Computed values

Ca₂ZnN₂ (I4/mmm), self-trapped hole by r2SCAN (remark: no self-trapped carrier was found) → self-trapping energy 0.00 eV
double perovskite NaPr₂IrO₆ (113̄), O termination above 2 O by r2SCAN (remark: 4f levels left out) → theoretical surface band gap 0.24 eV
KLi₂AsSe₄ (I4̄2m), potassium vacancy (VK) by r2SCAN+rVV10 with HSE06 band edges (remark: further charges may be stable) → number of unpaired electrons in the 0 charge state 1, number of unpaired electrons in the -1 charge state 0.00
La₂CuGaSe₅ (Cmc2₁), copper antisite on the gallium site (CuGa), in the growth that favours it most by r2SCAN+rVV10 with HSE06 band edges (remark: further charges may be stable) → formation energy at the VBM for charge state -1 1.41 eV, formation energy at the VBM for charge state -2 2.17 eV